Simulation summary

compound, symmetry, case, experiment, theory, result
Sn2SbTe(0001) slab, R3m, -, -, RPBE, ΔE_CO* (RPBE) -0.02 eV; ΔE_COOH* (RPBE) 0.01 eV; E_ads(CO) − E_ads(COOH) (RPBE) -0.03 eV
Sr2PtBON, P4/nmm, -, -, r²SCAN+rVV10, mass density 7.30 g cm⁻³; E_coh per atom 5.72 eV per atom; N(E_F) 0.071 per eV per atom
MoO3, R-3, -, "MoO3 (phase not stated): formation enthalpy = -745.6 kJ/mol (298 K, nonstoichiometric compound)", r2SCAN meta-GGA, ΔE_f -2.00 eV per atom
SrMgSbCl, R-3m, "face: (1 1 0), atoms: as cut", -, a search for surface states (r²SCAN+rVV10), theoretical portion of the bandgap spanned by surface states 0.35 eV; theoretical extension of filled surface states into the gap from the valence band edge 0.00 eV; theoretical in-gap extent of unoccupied surface states below the bulk CBM 0.35 eV
SnSe2, P42/nmc, -, "SnSe2 (trigonal, P-3m1): band gap = 0.97 eV (indirect)", HSE06 hybrid DFT, theoretical energy gap 1.14 eV
EuRhAsF, P4/nmm, -, -, r2SCAN meta-GGA, largest site-resolved magnetic moment 6.63 μB; magnetisation μ_0M 0.00 T; magnitude of the spin polarisation P at the Fermi energy 0.00 %; energy by which FM order is favored over the best competing order -13.3 meV per magnetic atom
CaSi4O9, P21, -, -, r2SCAN meta-GGA, bulk elastic modulus 47 GPa
Be2In3Al2Si2N9, P1, no spin, -, r2SCAN meta-GGA, mean atomic volume 10.8 Å³/atom
K3VS4, Pnma, -, -, HSE06 hybrid DFT, theoretical energy gap 2.60 eV
Cu15Zn2Ga8Al7Te32, P1, no spin, -, HSEsol, ΔE_f -0.45 eV per atom
Rh2Ti3Se7S, Cm, -, -, r2SCAN meta-GGA, elastic shear modulus 38 GPa; elastic modulus (E) 94 GPa
Hf3CTe, Cmcm, -, -, r2SCAN meta-GGA, area-averaged γ of the equilibrium crystal shape (ECS) 1.24 J m-2; surface area fraction of the dominant form on the equilibrium crystal shape 31 %; equilibrium morphology flatness 1.64; Wulff shape elongation 1.26; Wulff crystal sphericity 0.86; formation energy of a 5 nm nanoparticle -0.568 eV per atom
SrSn2Bi, R-3m, -, -, r²SCAN+rVV10, mean atomic volume 33.3 Å³/atom
Sr7Pb2B2N4, P4/nmm, -, -, r²SCAN+rVV10, mass density 5.05 g cm⁻³; E_compound − E_competing phases 127 meV/atom; E_coh per atom 4.39 eV per atom; N(E_F) 0.15 per eV per atom
PbBi6O8(SO4)3, P-1, -, -, r2SCAN meta-GGA, bulk elastic modulus 110 GPa
Y15ThN16, Im-3m, -, -, r2SCAN meta-GGA, mean atomic volume 14.8 Å³/atom